- NiPd₃Si₄ (011) [P2₁/m], spin polarisation off: DFT-r2SCAN E_surf 1.44 J m-2